VASP (PBEsol, Makov-Payne) gives three-coordinated oxygen next to tin and lanthanum in polar-phase HfO₂ with Δμ(O) set to −2 eV a thermodynamic trap depth for the first electron of 0.594 eV, an E_opt of the first trapped electron of 1.62 eV and an E_B of -0.0359 eV.